According to GGA-PBEsol, PdRuF6 (space group P3) has a DOS within ~0.4 eV of E<sub>F</sub> of 0.620 states/eV per atom, a spin polarization near E<sub>F</sub> of -33.15 %, a largest on-site spin moment of 1.229 Bohr magnetons and an energy difference ΔE with respect to the R-3 ordered configuration of 22.66 meV atom⁻¹.
At the r2SCAN meta-GGA level, monoclinic AuSb<sub>3</sub>Sn<sub>2</sub> (space group Cm) (Imm2 order) shows a DOS within ~0.4 eV of E<sub>F</sub> of 0.177 states/eV per atom and an energy difference ΔE with respect to the Cc ordered configuration of 2.447 meV atom⁻¹.
According to r2SCAN+rVV10, monoclinic SnTe<sub>8</sub>Ti<sub>2</sub>Zr (space group P2) has a DOS within ~0.4 eV of E<sub>F</sub> of 0.401 states/eV per atom.
At the HSE06 hybrid DFT level, tetragonal Co<sub>3</sub>Ga<sub>6</sub>Ni<sub>2</sub>Rh (space group I4/mmm) (-1.5% biaxial strain in the (110) plane) shows a DOS within ~0.4 eV of E<sub>F</sub> of 0.208 states/eV per atom, a spin polarization near E<sub>F</sub> of 4.72 % and a largest on-site spin moment of 1.563 Bohr magnetons.
At the r2SCAN meta-GGA level, trigonal C<sub>4</sub>MoSi<sub>2</sub>Ta (space group P3m1) shows a DOS within ~0.4 eV of E<sub>F</sub> of 0.374 states/eV per atom.
According to r2SCAN meta-GGA, cubic InNi<sub>3</sub> (space group Pm-3m) (spins ferromagnetic) has a DOS within ~0.4 eV of E<sub>F</sub> of 0.751 states/eV per atom, a spin polarization near E<sub>F</sub> of -52.33 % and a largest on-site spin moment of 0.337 Bohr magnetons.
At the optB88-vdW level, monoclinic Cu<sub>2</sub>MgS<sub>3</sub>SeSn (space group Cc) (on the lattice of Cu2CdSnS3Se) shows a DOS within ~0.4 eV of E<sub>F</sub> of 0.374 states/eV per atom.
At the SG4 level, cubic AsMnMo (space group P-43m) (+0.75% uniaxial strain along [110]) shows a DOS within ~0.4 eV of E<sub>F</sub> of 0.472 states/eV per atom, a strain energy E<sub>s</sub> of 0.501 meV atom⁻¹ and a uniaxial stress σ (positive in tension) of 1.465 GPa.